Computed values

## Ti4CdAu (space group No. 59)
GAM results
calculated band gap: 0.00 eV

## LaPtAuAl2 (space group P4/nmm), on the lattice of LaPtAuGa2
DFT (LDA) results
calculated band gap: 0.00 eV